First-principles data

RbLi2SbBr6 (R-3, No. 148), +0.8% (0001) biaxial strain | GGA-PBEsol | lowest optical phonon at the zone centre (negative if imaginary): 39.57 cm⁻¹
Ni4AlGe3 (Im-3m, No. 229) | mBEEF | energy of formation: -0.29 eV per atom
MoAl (P4/nmm) | BLYP | volume: 16.0 Å³ per atom
TiNb2Pt (Ama2, No. 40) | GGA-PBEsol | lowest optical phonon at the zone centre (negative if imaginary): 94.78 cm⁻¹ | electron-phonon coupling constant λ: 0.507 | electrons' mean free path at 300 K: 3.850 nm
Sc3CuGa2AlGe2 (Amm2, No. 38) | r2SCAN meta-GGA | energy of formation: -0.67 eV per atom
VWCN (Pmn21), on the lattice of NbWCN | PBEsol+DMFT | largest lasting moment of a d shell in the paramagnet: 0.039 μB | largest instantaneous moment of a d shell: 1.735 μB | mass enhancement of the quasiparticles: 1.166
Ge5C (P3m1, No. 156) | PET-OMat-S (machine-learned potential) | lowest optical phonon at the zone centre (negative if imaginary): 54.73 cm⁻¹
ZrSn2S2Se4 (P3m1) | rVV10 (remark: doubtful: the gap is so narrow that the bands may be inverted) | hole mass (harmonic mean over directions): 0.288 m_e